SiO2(101) (α-cristobalite) with a trimethylsilyl (TMS) coverage of 2.4 nm⁻², bound through O, and an OH coverage of 2.4 nm⁻², etch step (*O)Si(CH3)3 + HF(g) + HF(g) → *OH + HF(g) + SiF(CH3)3(g) (HF breaking the last Si-O back bond, with a second HF as the proton's relay), 1.63 nm² surface cell by r2SCAN+rVV10 => lower bound for the TS imaginary mode (magnitude) 189 cm⁻¹
a-InGaZnO4 at a low density of 5.53 g/cm³, Ga atom (bonded to 5 O; 2.98 Å from the defect) at interstitial H (charge -1; as a hydroxyl; nearest metals Zn at 2.5 Å, Ga at 2.6 Å, In at 2.7 Å, Zn at 2.8 Å and Ga at 3.0 Å) by LAK on r2SCAN geometries (remark: such values missed their lab check; a learned potential made the glass; the structure isn't a minimum in HSE06; metals trap two of the electrons, and in HSE06 such forms are almost never as stable as charge +1; includes a lasting rearrangement of the glass) => C_Q (e²qQ/h) of ⁷¹Ga -14.5 MHz
amorphous HfO2 surface with an OH density of 6.7 nm⁻², reaction O-H* + Ru(EtCp)2 → O-Ru(EtCp)* + EtCpH (Ru(EtCp)2 = bis(ethylcyclopentadienyl)ruthenium) at a full inhibitor layer of ethanol (bound by EtOH + OH* → C2H5O* + H2O; 5.9 per nm²), less one molecule per cell,, lateral cell area 1.19 nm², under 10 Pa of gas by transition-state theory on optB88-vdW//r2SCAN+rVV10 (remark: not checked against measurements; an unconfirmed saddle; one patch of a glass that a learned potential made; with estimated vibrations) => log₁₀ of the net reaction rate per surface site (s⁻¹) at 150 °C, side reactions ignored -22.9, log₁₀ of the net reaction rate per surface site (s⁻¹) at 250 °C, side reactions ignored -17.8, log₁₀ of the net reaction rate per surface site (s⁻¹) at 350 °C, side reactions ignored -14.4
the gas-phase dissociative electron attachment e⁻ + ZnMe(nPr) → Zn(nPr) + CH3⁻ by CCSD(T)//ωB97X-D3(BJ) (remark: not checked against measurements) => Eth (thermochemical, 0 K) 3.09 eV